First-principles data

With HSE06-D3(BJ)//r2SCAN+rVV10, we obtain for (1-ethyl-1,4-cyclohexadiene)(ethylbenzene)ruthenium adsorbed on a full inhibitor layer of (dimethylamino)trimethylsilane (bound by SiMe3(NMe2) + H* → SiC3H9* + C2H7N; 2.8 per nm²) on amorphous SiO2 film surface with an areal OH density of 4.1/nm² (1.45 nm² supercell) (remark: not checked against measurements; crowded by its periodic images; one patch of a glass that a learned potential made; the slab has a lower form) a ΔE_ads for the molecularly adsorbed state (negative = stable) of -0.71 eV.